Simulation summary

formula & case & theory & remark & desorption energy (E$_{des}$) of the etch product [eV] \\
\hline
fluorinated wurtzite ZnO(10$\bar{1}$0) with 11.9 F/nm² & reaction Zn(HCOO)* + F* → Zn vacancy + ZnF(HCOO)(g) at a top Zn atom (originally bonded to 4 F and 1 O), 1.34 nm² cell & ωB97M-V//r2SCAN+rVV10 & not checked against measurements; the surface is metastable, as it has a lower form & 2.74 \\